* IrPt2B2 (space group C2/m): r2SCAN meta-GGA interband contribution to ε2 at 3 eV 14, interband contribution to ε2 at 5 eV 10
* BaPdPt2Si2 (barium palladium platinum silicide) (space group #164): r2SCAN meta-GGA ħω_p 5.63 eV, Fermi velocity vF (rms) 7.15 ×10⁵ m/s, ρ0 × λ 13.0 ×10⁻¹⁶ Ω m², lowest Drude plasma frequency 1.62 eV, maximum plasma energy ħω_p 6.80 eV, product of bulk resistivity and mean free path (ρ0λ) along the optimal axis 9.23 ×10⁻¹⁶ Ω m²